Simulation summary

Crystal; Case; Functional; Remark; Result
2H-MoSe2 (P63/mmc) with Cl on 1.56% of the Se sites (5.0×10²⁰ cm⁻³); bulk layered crystal, periodic array of neutral dopants, at the undoped r2SCAN+rVV10 lattice, site symmetry 3m, no spin-orbit coupling; LAK on r²SCAN+rVV10 geometries; "the same calculation in HSE06 missed its lab check; another form is close in energy, and other methods may prefer it"; "electron effective mass from the plasma frequency (undoped host, rigid bands, same n) 0.668 m0; unscreened free-carrier plasma energy from rigid filling of the undoped host's conduction bands to the same electron concentration 1.02 eV"
AlSb (F-43m) with Ge on 6.25% of the Sb sites (1.1×10²¹ cm⁻³); periodic array of neutral dopants, at the undoped r2SCAN+rVV10 lattice, no spin-orbit coupling; TASK on r²SCAN geometries; the same calculation in HSE06 missed its lab check; "optical effective mass m*_opt (undoped host, rigid bands, same hole concentration) 0.435 m0; bare plasma frequency ωp of the pristine host under rigid-band p-type doping to the same carrier density 1.84 eV"
AlAs (F-43m) with C on 1.56% of the As sites (3.4×10²⁰ cm⁻³); periodic array of neutral dopants, at the undoped r2SCAN lattice, no spin-orbit coupling; TASK on r²SCAN geometries; the same calculation in HSE06 missed its lab check; "optical effective mass m*_opt (undoped host, rigid bands, same hole concentration) 0.539 m0; bare plasma frequency ωp of the pristine host under rigid-band p-type doping to the same carrier density 0.934 eV"
2H-MoTe₂ (space group P63/mmc) with Nb replacing 2% of the Mo atoms (2.6×10²⁰ cm⁻³); layered bulk, neutral dopants in a periodic supercell, undoped r2SCAN+rVV10 lattice parameters, without SOC; LAK on r²SCAN+rVV10 geometries; "the same calculation in HSE06 missed its lab check; the sampled k-points may miss some valleys"; "Drude effective mass of the pure host with as many valence-band holes on a homogeneous negative background 1.14 m0; unscreened ħω_p (undoped host, same hole concentration in jellium) 0.561 eV"
BP (F-43m) with Te replacing 1.56% of the P atoms (6.7×10²⁰ cm⁻³); periodic neutral impurities, r2SCAN lattice of the undoped host, spin-orbit coupling neglected; HSE06 on r²SCAN geometries; this method missed its lab check; "electron effective mass from the plasma frequency (undoped host, rigid bands, same n) 0.371 m0; unscreened free-carrier plasma energy from rigid filling of the undoped host's conduction bands to the same electron concentration 1.58 eV"
InAlP2 (P-4m2) with Si on 6.25% of the In sites (6.8×10²⁰ cm⁻³); ordered alloy, periodic array of neutral dopants, at the undoped r2SCAN lattice, no spin-orbit coupling; HSE06 on r²SCAN geometries; this method missed its lab check; "electron effective mass from the plasma frequency (undoped host, rigid bands, same n) 0.430 m0; unscreened free-carrier plasma energy from rigid filling of the undoped host's conduction bands to the same electron concentration 1.48 eV"
Si₃Ge (P-4m2) doped with beryllium to 7.5×10²⁰ cm⁻³ (2.08% of the silicon sites); long-range-ordered alloy, q = 0 dopant with periodic images, nearest neighbors 2 Si and 2 Ge, r2SCAN lattice of the undoped host, site point group mm2, no SOC; r²SCAN; "the same calculation in HSE06 missed its lab check; another form is close in energy, and other methods may prefer it"; "optical effective mass m*_opt (undoped host, rigid bands, same hole concentration) 0.373 m0; bare plasma frequency ωp of the pristine host under rigid-band p-type doping to the same carrier density 2.36 eV"
GaP (F-43m) with Se on 1.56% of the P sites (3.9×10²⁰ cm⁻³); periodic array of neutral dopants, at the undoped r2SCAN lattice, no spin-orbit coupling; r²SCAN; "the same calculation in HSE06 missed its lab check; the sampled k-points may miss some valleys"; "Drude effective mass of the pure host with as many conduction electrons on a homogeneous positive background 0.396 m0; unscreened ħω_p (undoped host, same electron count, jellium background) 1.16 eV"
heavily magnesium-doped InAlP₂ (P-4m2) with 12.5% indium-site substitution (1.4×10²¹ cm⁻³); ordered alloy supercell, periodic charge-neutral doping, pristine r2SCAN lattice constants, SOC not included; TASK on r²SCAN geometries; the same calculation in HSE06 missed its lab check; "Drude effective mass of the pure host with as many valence-band holes on a homogeneous negative background 0.684 m0; unscreened ħω_p (undoped host, same hole concentration in jellium) 1.66 eV"
Si3Ge (P-4m2) with Tl on 4.17% of the Si sites (1.5×10²¹ cm⁻³); ordered alloy, periodic array of neutral dopants, site beside 2 Si and 2 Ge, at the undoped r2SCAN lattice, site symmetry mm2, no spin-orbit coupling; TASK on r²SCAN geometries; "the same calculation in HSE06 missed its lab check; another form is close in energy, and other methods may prefer it"; "optical effective mass m*_opt (undoped host, rigid bands, same hole concentration) 0.344 m0; bare plasma frequency ωp of the pristine host under rigid-band p-type doping to the same carrier density 2.46 eV"
InAlP₂, P-4m2 phase, with 3.12% of P replaced by Te (6.8 × 10^20 cm^-3); ordered alloy supercell, periodic charge-neutral doping, pristine r2SCAN lattice constants, SOC not included; r²SCAN; "the same calculation in HSE06 missed its lab check; the sampled k-points may miss some valleys"; "Drude effective mass of the pure host with as many conduction electrons on a homogeneous positive background 0.427 m0; unscreened ħω_p (undoped host, same electron count, jellium background) 1.48 eV"
BP (space group F-43m) doped with Se to 1.3×10²¹ cm⁻³ (3.12% substitution of P); periodic neutral impurities, r2SCAN lattice of the undoped host, spin-orbit coupling neglected; HSE06 on r²SCAN geometries; this method missed its lab check; "electron effective mass from the plasma frequency (undoped host, rigid bands, same n) 0.410 m0; unscreened free-carrier plasma energy from rigid filling of the undoped host's conduction bands to the same electron concentration 2.12 eV"